1. bare Mo(110), surface Mo atom (bonded to 10 Mo, and to C and O of the adsorbate; 0.1 Å above the adsorbate-free surface's top heavy atom) beside intact adsorbed EtCOOH, coverage 0.89 per nm²: PBEsol ΔSCF on r²SCAN+rVV10 geometries (remark: its lab check passed, but had no case like this) Mo 3d5/2 binding energy (referenced to the Fermi level, calibrated to one measured line) 227.77 eV, XPS chemical shift of Mo 3d5/2 from the substrate component -0.13 eV
2. bare Rh(111), Mo atom (in F5Mo; bonded to 5 F, and to Rh of the surface) of the adsorbed product of the step MoF6 → MoF5* + F*, coverage 1.01 per nm²: RPBE ΔSCF on r²SCAN+rVV10 geometries (remark: its lab check passed, but had no case like this; its calibration, in a metal, may not carry over; the product may have lower forms; less sure for a transition metal in a compound) Mo 3d5/2 binding energy (referenced to the Fermi level, calibrated to one measured line) 230.25 eV
3. bare Co(0001) surface, Mo atom (in ClMoO2; bonded to 2 O and Cl, and to 2 Co of the surface) of reacted MoO2Cl2 (split into ClMoO2 (on Co) and Cl (on Co)), θ = 1.19 nm⁻²: RPBE ΔSCF on r²SCAN+rVV10 geometries (remark: its lab check passed, but had no case like this; its calibration, in a metal, may not carry over; other products may be lower; less sure for a transition metal in a compound) Mo 3d5/2 binding energy (referenced to the Fermi level, calibrated to one measured line) 229.10 eV
4. pristine NiAl(110), Mo atom (bonded to 5 Cl, and to Ni of the surface) of intact adsorbed MoCl5, θ = 1.08 nm⁻²: r²SCAN ΔSCF on r²SCAN+rVV10 geometries (remark: its lab check passed, but had no case like this; may be in another magnetic state; its calibration, in a metal, may not carry over; about the mean of a spin-split line; less sure for a transition metal in a compound) Mo 3d5/2 binding energy (referenced to the Fermi level, calibrated to one measured line) 227.86 eV
5. (101) surface of α-cristobalite SiO2 with a single-silanol density of 4.9 nm⁻², Mo atom (in CH3Cl3Mo; bonded to C and 3 Cl, and to O of the surface) of the adsorbed product of the step O-MoCl4* + AlMe3 → O-MoMeCl3* + AlMe2Cl (earlier: MoCl5 binds at O-H and loses Cl as HCl), θ = 0.61 nm⁻²: r²SCAN ΔSCF on r²SCAN+rVV10 geometries (remark: its lab check passed, but had no case like this; its calibration, in a metal, may not carry over; the product may have lower forms; about the mean of a spin-split line; functionals disagree widely; less sure for a transition metal in a compound) Mo 3d5/2 core-electron binding energy (CEBE) from the adsorbate-free substrate's vacuum level on a scale anchored to one measured line 237.98 eV
6. bare Pt(111), Mo atom (in ClMoO2; bonded to 2 O and Cl, and to 2 Pt of the surface) of the adsorbed product of the step MoO2Cl2 → MoO2Cl* + Cl*, coverage 0.94 per nm²: RPBE ΔSCF on r²SCAN+rVV10 geometries (remark: its lab check passed, but had no case like this; the program warned about the relaxation's electronic state; its calibration, in a metal, may not carry over; the product may have lower forms; less sure for a transition metal in a compound) Mo 3d5/2 binding energy (referenced to the Fermi level, calibrated to one measured line) 229.69 eV
7. fluorinated monoclinic HfO2(001) with 7.6 × 10¹⁴ bridging F atoms/cm², Mo atom (bonded to 2 O and 2 Cl, and to O of the surface) of intact adsorbed MoO2Cl2, θ = 0.95 nm⁻²: r²SCAN ΔSCF on r²SCAN+rVV10 geometries (remark: its lab check passed, but had no case like this; one of several forms of this termination; the surface is metastable, as it has a lower form; partly dissociated, with a bond stretched by over 18%; its calibration, in a metal, may not carry over; less sure, as electrons probably drifted into a level that the hole pulls down; functionals disagree widely; less sure for a transition metal in a compound) Mo 3d5/2 core-electron binding energy (CEBE) from the adsorbate-free substrate's vacuum level on a scale anchored to one measured line 238.68 eV
8. monoclinic HfO2(010) between Mo(110) electrodes with 5.6 more O per nm², Mo atom (bonded to 14 Mo at 2.67 to 3.20 Å; 4.4 Å into the electrode from the electrode's outer plane) in a stack: LAK ΔSCF on r²SCAN geometries (remark: atoms' shifts narrowly missed their lab check; one small model of the interface) Mo 3d5/2 binding energy relative to the Fermi level, calibrated to one measured line 228.18 eV, Mo 3d BE shift vs. the electrode-interior average -0.01 eV